bare TiN(100), MoCl5 adsorbed on a full inhibitor layer of iodoethane (bound by EtI → C2H5* + I*; 1.7 per nm²), 1.78 nm² cell; transition-state theory on r²SCAN+rVV10 (remark: not checked against measurements; its electronic state is in doubt; the inhibitors move aside, over an unknown barrier; with estimated vibrations); Arrhenius activation energy for molecular desorption (400 °C): 5.37 eV; log10(A_des / s⁻¹) for molecular desorption at 400 °C: 19.3; log10[k_des,mol (s⁻¹)] at 250 °C: -32.5; log10[k_des,mol (s⁻¹)] at 400 °C: -21.0; log10[k_des,mol (s⁻¹)] at 550 °C: -13.6
bare W(110), tricarbonyl(cycloheptatriene)molybdenum adsorbed on a full inhibitor layer of butylphosphonic acid (bound by BuPO3H2 → PC4H10O3* + ½ H2; 5.4 per nm²), 1.48 nm² cell, gas at 10 Pa; transition-state theory on optB88-vdW//r²SCAN+rVV10 (remark: not checked against measurements; with estimated vibrations); log10(θ) at adsorption-desorption equilibrium for the intact molecule, 250 °C, reactions ignored: -7.1
amorphous SiO2 with 4.1 OH/nm², tricarbonyl(trimethylenemethane)ruthenium adsorbed on a full inhibitor layer of (dimethylamino)dimethyl(3,3,3-trifluoropropyl)silane (bound by SiMe2(C2H4CF3)(NMe2) + H* → SiC5H10F3* + C2H7N; 2.1 per nm²), slab cell with a surface area of 1.45 nm²; transition-state theory on r²SCAN+rVV10 (remark: not checked against measurements; one patch of a glass that a learned potential made; the slab has a lower form; with estimated vibrations); Arrhenius activation energy for molecular desorption (250 °C): 0.53 eV; log10(A_des / s⁻¹) for molecular desorption at 250 °C: 17.6; log10[k_des,mol (s⁻¹)] at 150 °C: 11.2; log10[k_des,mol (s⁻¹)] at 250 °C: 12.4
hydroxylated m-HfO2(-111) (2.3 terminal OH/nm², 2.3 bridging OH/nm²), reaction Hf(NEtMe)4 → Hf(NEtMe)3* + NEtMe* (with further changes of bonds; Hf(NEtMe)4 = tetrakis(ethylmethylamido)hafnium), slab cell with a surface area of 1.31 nm²; HSE06-D3(BJ)//r²SCAN+rVV10 (remark: r2SCAN+rVV10 missed its lab check on barriers; crowded by its periodic images); activation energy Ea referenced to the adsorbed state: 0.73 eV; TS energy relative to separated reactants: -1.89 eV
bare copper(111), reaction Ta(NtBu)(NMe2)3 → C10H26N4Ta* + H* (by C-H scission; Ta(NtBu)(NMe2)3 = (tert-butylimido)tris(dimethylamido)tantalum) at a full inhibitor layer of aniline (bound by aniline → C6H6N* + ½ H2; 5.4 per nm²), less one molecule per cell,, A = 1.48 nm², P = 10 Pa; transition-state theory on r²SCAN+rVV10 (remark: not checked against measurements; a product has no bond to the surface, and might desorb; assumes that the H is carried off; with estimated vibrations); log₁₀ of the net reaction rate per surface site (s⁻¹) at 150 °C, side reactions ignored: -17.6; log₁₀ of the net reaction rate per surface site (s⁻¹) at 250 °C, side reactions ignored: -15.2; log₁₀ of the net reaction rate per surface site (s⁻¹) at 350 °C, side reactions ignored: -13.5
(2×2) oxygen-covered Ru(0001) surface (¼ ML in threefold hcp sites), reaction HfCp(NMe2)3 → Hf(C5H5)(NMe2)2* + NMe2* (HfCp(NMe2)3 = (cyclopentadienyl)tris(dimethylamido)hafnium), slab cell with a surface area of 1.01 nm²; RPBE//r²SCAN+rVV10 (remark: r2SCAN+rVV10 missed its lab check on barriers; crowded by its periodic images; the adsorbed molecule has a nearly broken bond); activation energy Ea referenced to the adsorbed state: 0.46 eV